Computed values

PBEsol, from the optical spectrum run on BaPt₂P₂ (I4/mmm, no. 139), wavelength: 633, thickness: 10 finished: plasma frequency of the Drude term = 4.93 eV
PBEsol, from the optical spectrum run on Pd₅HgSe (P4/mmm, no. 123), wavelength: 633, thickness: 10 finished: plasma frequency of the Drude term = 3.01 eV
r2SCAN+rVV10, from the optical spectrum run on CuTiS2 (R3m) finished: plasma frequency of the Drude term = 3.71 eV
r2SCAN+rVV10, from the optical spectrum run on Cu4Te3Se (Pmm2) finished: plasma frequency of the Drude term = 4.38 eV
r2SCAN+rVV10, from the optical spectrum run on PdPtBi₄ (P4/mmm, no. 123) finished: plasma frequency of the Drude term = 5.64 eV
PBEsol, from the optical spectrum run on ordered Na₀.₅Li₁.₅AuIn (P-4m2, no. 115), wavelength: 633, thickness: 10 finished: plasma frequency of the Drude term = 6.64 eV
r2SCAN, from the optical spectrum run on Li₂PtSi₂ (R-3m, no. 166), wavelength: 633, thickness: 10 finished: plasma frequency of the Drude term = 3.61 eV
r2SCAN, from the optical spectrum run on Ca2Rh2Zn (C2/c) finished: plasma frequency of the Drude term = 2.82 eV
PBEsol, from the optical spectrum run on Sr₂CaNiSi (P-6m2, no. 187), wavelength: 633, thickness: 10 finished: plasma frequency of the Drude term = 2.80 eV
r2SCAN, from the optical spectrum run on BaPtGe (P2₁3, no. 198) finished: plasma frequency of the Drude term = 2.43 eV
r2SCAN, from the optical spectrum run on Tl₃Cu₂Se₃ (P4mm, no. 99), wavelength: 633, thickness: 10 finished: plasma frequency of the Drude term = 2.02 eV
r2SCAN+rVV10, from the optical spectrum run on antiperovskite SrPt₃P finished: plasma frequency of the Drude term = 3.69 eV
r2SCAN, from the optical spectrum run on TiNbS₆ (Pm, no. 6) finished: plasma frequency of the Drude term = 3.40 eV
PBE, from the optical spectrum run on Y2MgAu2 (P4/mbm), wavelength: 633, thickness: 10 finished: plasma frequency of the Drude term = 3.94 eV
r2SCAN, from the optical spectrum run on ThPt₂ (I4/mmm, no. 139) finished: plasma frequency of the Drude term = 5.20 eV
r2SCAN, from the optical spectrum run on MgCuIn (Pnma), wavelength: 633, thickness: 10 finished: plasma frequency of the Drude term = 5.28 eV
PBEsol, from the optical spectrum run on Pt₃Ga₂Al₃Si (Imm2, no. 44), wavelength: 532, thickness: 10 finished: plasma frequency of the Drude term = 6.79 eV
r2SCAN, from the optical spectrum run on KBaSb2O6 (Fm-3m) finished: plasma frequency of the Drude term = 4.10 eV
r2SCAN, from the optical spectrum run on Li₂PdGa (F-43m, no. 216) finished: plasma frequency of the Drude term = 7.59 eV
r2SCAN+rVV10, from the optical spectrum run on ArHfCl₃ (P6₃/mmc, no. 194) finished: plasma frequency of the Drude term = 2.54 eV
r2SCAN, from the optical spectrum run on CsRb₂Au₅Zn₂ (Amm2, no. 38) finished: plasma frequency of the Drude term = 2.23 eV
r2SCAN, from the optical spectrum run on Ti₂NbAu (P4₂/mmc, no. 131), wavelength: 633, thickness: 10 finished: plasma frequency of the Drude term = 3.27 eV
r2SCAN+rVV10, from the optical spectrum run on Sn₃Bi₂Sb₆ (R-3m, no. 166) finished: plasma frequency of the Drude term = 2.91 eV
r2SCAN, from the optical spectrum run on Ca2AuIn (Fm-3m) finished: plasma frequency of the Drude term = 6.51 eV